formula	case	functional	remark	O 1s core-level shift (CLS) from the mean O binding energy in the pristine film [eV]
amorphous InGaZnO4 (cooled at 3 K/ps)	O atom (neighbours Ga at 1.88 Å (which has 4 O), Ga at 1.90 Å (5 O), In at 2.10 Å (5 O)), defect-free, quenched sample 5	HSE06 ΔSCF on r2SCAN geometries	not checked against measurements; a learned potential made the glass	0.20